{"compound": "clean surface of InGaZnO4 in the amorphous phase", "system": "surface Ga atom (bonded to 3 O, and to C of the adsorbate; 0.8 Å below the adsorbate-free surface's top heavy atom) beside the adsorbed product of the step AlMe2* → AlMe* + Me* (earlier: AlMe3 monomer dissociates at its bond to Me), θ = 0.86 nm⁻²", "method": "r2SCAN ΔSCF on r2SCAN+rVV10 geometries", "remark": "its lab check passed, but had no case like this; one small patch, and a learned potential made the glass; its calibration, in a metal, may not carry over; the product may have lower forms", "gallium 2p3/2 ionisation energy referred to the adsorbate-free surface's vacuum level after calibration against a single measured line [eV]": 1123.07}
{"compound": "amorphous SiO2 surface with Si-CH3 species at an areal density of 4.1 nm⁻²", "system": "Ga atom (in a molecule with no bond to the surface; bonded to 3 C) of intact adsorbed GaEt3, θ = 0.69 nm⁻²", "method": "PBEsol ΔSCF on r2SCAN+rVV10 geometries", "remark": "its lab check passed, but had no case like this; one small patch, and a learned potential made the glass; its calibration, in a metal, may not carry over", "gallium 2p3/2 ionisation energy referred to the adsorbate-free surface's vacuum level after calibration against a single measured line [eV]": 1121.11}
{"compound": "clean GaN(10-10) slab", "system": "surface Ga atom (bonded to 3 N, and to Cl of the adsorbate; 0.1 Å below the adsorbate-free surface's top heavy atom) beside reacted SiH2Cl2 (split into ClH2Si (on Ga and N) and Cl (on Ga)), θ = 1.01 nm⁻²", "method": "PBEsol ΔSCF on r2SCAN+rVV10 geometries", "remark": "its lab check passed, but had no case like this; its calibration, in a metal, may not carry over; other products may be lower", "gallium 2p3/2 ionisation energy referred to the adsorbate-free surface's vacuum level after calibration against a single measured line [eV]": 1121.91}
{"compound": "gaseous tris(acetylacetonato)gallium (Ga(acac)3)", "system": "Ga atom (bonded to 6 O), gas phase, single molecule", "method": "HSE06 ΔSCF on r2SCAN+rVV10 geometries", "remark": "its lab check passed, but lacked some of these elements; its calibration, in a metal, may not carry over", "Ga 2p3/2 ionization potential (IP, relative to vacuum, aligned to one experimental line) [eV]": 1122.69}
{"compound": "clean GaAs(110) slab", "system": "surface Ga atom (bonded to 3 As, and to Cl of the adsorbate; 0.3 Å below the adsorbate-free surface's top heavy atom) beside reacted HCl (split into Cl (on Ga) and H (on As)), θ = 0.74 nm⁻²", "method": "PBEsol ΔSCF on r2SCAN+rVV10 geometries", "remark": "its lab check passed, but had no case like this; its calibration, in a metal, may not carry over; other products may be lower", "gallium 2p3/2 ionisation energy referred to the adsorbate-free surface's vacuum level after calibration against a single measured line [eV]": 1121.42}
{"compound": "Si(100)-(2×1), with one OH and one H on each dimer, and every OH on the same side of the row", "system": "Ga atom (bonded to 3 C, and to O of the surface) of intact adsorbed GaMe3, coverage 0.85 per nm²", "method": "r2SCAN ΔSCF on r2SCAN+rVV10 geometries", "remark": "its lab check passed, but had no case like this; its calibration, in a metal, may not carry over", "gallium 2p3/2 ionisation energy referred to the adsorbate-free surface's vacuum level after calibration against a single measured line [eV]": 1120.89}
{"compound": "gaseous gallium monochloride (GaCl)", "system": "Ga atom (bonded to Cl), gas phase, single molecule", "method": "RPBE ΔSCF on r2SCAN+rVV10 geometries", "remark": "its lab check passed, but lacked some of these elements; its calibration, in a metal, may not carry over", "Ga 2p3/2 ionization potential (IP, relative to vacuum, aligned to one experimental line) [eV]": 1125.19}
{"compound": "clean NiAl(110) slab", "system": "Ga atom (in C4H10Ga; bonded to 2 C, and to 2 Ni and Al of the surface) of reacted GaEt3 (split into C4H10Ga (on Al and Ni) and C2H5 (on Al and Ni)), θ = 1.08 nm⁻²", "method": "r2SCAN ΔSCF on r2SCAN+rVV10 geometries", "remark": "its lab check passed, but had no case like this; its calibration, in a metal, may not carry over; other products may be lower", "Ga 2p3/2 core-level binding energy (CLBE, Fermi-level reference, aligned to one measured peak) [eV]": 1116.04}
{"compound": "bare Mo(110)", "system": "Ga atom (in C4H10Ga; bonded to 2 C, and to 4 Mo of the surface) of reacted GaEt3 (split into C4H10Ga (on Mo) and C2H5 (on Mo)), coverage 0.89 per nm²", "method": "r2SCAN ΔSCF on r2SCAN+rVV10 geometries", "remark": "its lab check passed, but had no case like this; its calibration, in a metal, may not carry over; other products may be lower", "Ga 2p3/2 core-level binding energy (CLBE, Fermi-level reference, aligned to one measured peak) [eV]": 1115.99}
{"compound": "adsorbate-free Ir (111) facet", "system": "Ga atom (in CH3Ga; bonded to C, and to 3 Ir of the surface) of reacted GaMe3 (split into CH3Ga (on Ir) and 2 × CH3 (on Ir)), θ = 0.98 nm⁻²", "method": "PBEsol ΔSCF on r2SCAN+rVV10 geometries", "remark": "its lab check passed, but had no case like this; its calibration, in a metal, may not carry over; other products may be lower", "Ga 2p3/2 core-level binding energy (CLBE, Fermi-level reference, aligned to one measured peak) [eV]": 1116.11}
{"compound": "β-phase Ga2O3 (010) facet with a hydroxyl layer of 5.8 terminally bound and 5.8 bridge-bonded OH per nm²", "system": "surface Ga atom (bonded to 5 O; 1.9 Å below the surface's top heavy atom; one of 4 alike)", "method": "r2SCAN ΔSCF on r2SCAN+rVV10 geometries", "remark": "its lab check passed, but had no case like this; its calibration, in a metal, may not carry over", "Ga 2p3/2 ionization potential (IP, relative to vacuum, aligned to one experimental line) [eV]": 1122.60}
{"compound": "adsorbate-free Rh (111) facet", "system": "Ga atom (in CH3Ga; bonded to C, and to 3 Rh of the surface) of reacted GaMe3 (split into CH3Ga (on Rh) and 2 × CH3 (on Rh)), θ = 1.01 nm⁻²", "method": "RPBE ΔSCF on r2SCAN+rVV10 geometries", "remark": "its lab check passed, but had no case like this; its calibration, in a metal, may not carry over; other products may be lower", "Ga 2p3/2 core-level binding energy (CLBE, Fermi-level reference, aligned to one measured peak) [eV]": 1116.12}
{"compound": "clean C54-TiSi2(001)", "system": "Ga atom (in C4H10Ga; bonded to 2 C, and to 2 Si and 2 Ti of the surface) of reacted GaEt3 (split into C4H10Ga (on Si and Ti) and C2H5 (on Si and Ti)), θ = 0.64 nm⁻²", "method": "PBEsol ΔSCF on r2SCAN+rVV10 geometries", "remark": "its lab check passed, but had no case like this; the thin slab distorts; the surface is metastable, as it has a lower form; its calibration, in a metal, may not carry over; other products may be lower", "Ga 2p3/2 core-level binding energy (CLBE, Fermi-level reference, aligned to one measured peak) [eV]": 1116.53}
{"compound": "bare In0.5Ga0.5As(110)", "system": "surface Ga atom (bonded to 3 As; 0.8 Å below the surface's top heavy atom; one of 3 alike)", "method": "PBEsol ΔSCF on r2SCAN+rVV10 geometries", "remark": "its lab check passed, but had no case like this; the alloy is an ordered stand-in; its calibration, in a metal, may not carry over", "Ga 2p3/2 ionization potential (IP, relative to vacuum, aligned to one experimental line) [eV]": 1121.81}
{"compound": "gaseous chlorodimethylgallium (GaMe2Cl)", "system": "Ga atom (bonded to 2 C and Cl), gas phase, single molecule", "method": "RPBE ΔSCF on r2SCAN+rVV10 geometries", "remark": "its lab check passed, but lacked some of these elements; its calibration, in a metal, may not carry over", "Ga 2p3/2 ionization potential (IP, relative to vacuum, aligned to one experimental line) [eV]": 1124.02}
{"compound": "gaseous tris(dimethylamido)gallium (Ga(NMe2)3)", "system": "Ga atom (bonded to 3 N), isolated molecule", "method": "PBEsol ΔSCF on r2SCAN+rVV10 geometries", "remark": "its lab check passed, but lacked some of these elements; its calibration, in a metal, may not carry over", "Ga 2p3/2 ionization potential (IP, relative to vacuum, aligned to one experimental line) [eV]": 1122.48}
{"compound": "bare Ru(0001)", "system": "Ga atom (in ClGa; bonded to Cl, and to 3 Ru of the surface) of reacted GaCl3 (split into ClGa (on Ru) and 2 × Cl (on Ru)), coverage 0.99 per nm²", "method": "r2SCAN ΔSCF on r2SCAN+rVV10 geometries", "remark": "its lab check passed, but had no case like this; its calibration, in a metal, may not carry over; other products may be lower", "Ga 2p3/2 core-level binding energy (CLBE, Fermi-level reference, aligned to one measured peak) [eV]": 1116.38}
{"compound": "hydroxylated α-Al2O3(0001), with 15.3 bridging OH per nm²", "system": "Ga atom (bonded to C, and to O of the surface) of intact adsorbed GaMe, coverage 0.73 per nm²", "method": "PBEsol ΔSCF on r2SCAN+rVV10 geometries", "remark": "its lab check passed, but had no case like this; its calibration, in a metal, may not carry over", "gallium 2p3/2 ionisation energy referred to the adsorbate-free surface's vacuum level after calibration against a single measured line [eV]": 1121.49}
{"compound": "clean RuAl(110) slab", "system": "Ga atom (in CH3Ga; bonded to C, and to 2 Ru of the surface) of reacted GaMe3 (split into CH3Ga (on Ru), CH3 (on Ru) and CH3 (on Al and Ru)), θ = 1.00 nm⁻²", "method": "PBEsol ΔSCF on r2SCAN+rVV10 geometries", "remark": "its lab check passed, but had no case like this; its calibration, in a metal, may not carry over; other products may be lower", "Ga 2p3/2 core-level binding energy (CLBE, Fermi-level reference, aligned to one measured peak) [eV]": 1116.15}